Simulation summary

anti-CdI2-type Ti₂O [P3̄m1], uniaxial strain ε = +2% along [11̄00] / PBEsol / softest optical mode frequency at q = 0 (negative if unstable) 152.8 cm-1
NbWMo₂Si₈ [P4/mmm] / PBEsol / softest optical mode frequency at q = 0 (negative if unstable) 102.1 cm-1 / phonon contribution to the basal-plane electrical resistivity at 300 K 17.09 uOhm cm / c-axis resistivity due to electron-phonon scattering at 300 K 43.75 uOhm cm / electron-phonon coupling strength λ 0.190 / electron mean free path at 300 K 16.64 nm
Ni₃Sn [I4/mmm], -3% biaxial strain parallel to (110), zero out-of-plane strain / r2SCAN / softest optical mode frequency at q = 0 (negative if unstable) 182.9 cm-1
K2SnHfSe4 [P2/m], +1.12% shear strain between [100] and [010] / PET-MAD-S 1.6 (machine-learned potential) / softest optical mode frequency at q = 0 (negative if unstable) 56.75 cm-1
Ba₂GeO₄ [I4/mmm] / PBEsol / softest optical mode frequency at q = 0 (negative if unstable) 102.3 cm-1 / mean phonon thermal conductivity κph at a temperature of 300 K 6.202 W m-1 K-1 / phonon thermal conductivity perpendicular to the c-axis at 300 K 7.075 W m-1 K-1 / mean κ_lat of the monoisotopic crystal at T = 300 K 6.224 W m-1 K-1
RbLaIn₂Cl₆ [R3], (101̄0)-plane biaxial strain: +0.8% / PBEsol / softest optical mode frequency at q = 0 (negative if unstable) 41.89 cm-1 / average high-frequency dielectric constant 3.302 / static refractive index n(0) averaged over directions 1.817
CsNbO₃ [R3m] / PBEsol / softest optical mode frequency at q = 0 (negative if unstable) 152.6 cm-1 / average high-frequency dielectric constant 4.954 / static refractive index n(0) averaged over directions 2.226 / birefringence (ne − no) -0.190
ScInBiO₂ [I4mm], (001)-plane biaxial strain: +1.2% / r2SCAN / softest optical mode frequency at q = 0 (negative if unstable) -36.06 cm-1
Ca₄PCl₅ [C2/m], uniaxial strain ε = +1% along [100] / r2SCAN / softest optical mode frequency at q = 0 (negative if unstable) 59.42 cm-1 / average high-frequency dielectric constant 3.297 / static refractive index n(0) averaged over directions 1.816
MoCl₆ [P3̄1m], at a pressure of 0.5 GPa / PET-OMAD-S+D3(BJ) (machine-learned potential) / softest optical mode frequency at q = 0 (negative if unstable) 86.26 cm-1
Ge₂SSe₃ [C2] / PBEsol / softest optical mode frequency at q = 0 (negative if unstable) 47.29 cm-1 / average high-frequency dielectric constant 7.613 / mean phonon thermal conductivity κph at a temperature of 300 K 2.112 W m-1 K-1 / mean κ_lat of the monoisotopic crystal at T = 300 K 2.159 W m-1 K-1 / static refractive index n(0) averaged over directions 2.759
PdPtAuCu2 [Cm] / PET-OMat-S (machine-learned potential) / softest optical mode frequency at q = 0 (negative if unstable) 90.02 cm-1
MoSi2-type Au₂Al, (001)-plane biaxial strain: +0.5% / SOGGA / softest optical mode frequency at q = 0 (negative if unstable) 97.94 cm-1
Ba4Mg2PdAuSn4 [Imm2] / PET-OMat-S (machine-learned potential) / softest optical mode frequency at q = 0 (negative if unstable) 40.24 cm-1
Li3YSc2S3Te3 [P31m] / PET-OMAD-S (machine-learned potential) / softest optical mode frequency at q = 0 (negative if unstable) 63.31 cm-1
Heusler MnFe₂Si, uniaxial strain ε = +0.75% along [001] / r2SCAN / softest optical mode frequency at q = 0 (negative if unstable) 255.3 cm-1